* CaB2C2 (space group I4/mcm, no. 140): r²SCAN+rVV10 magnetic moment 0.00 μB/atom
* V4N5 (space group I4/m, no. 87): DFT-r2SCAN magnetic moment 0.00 μB/atom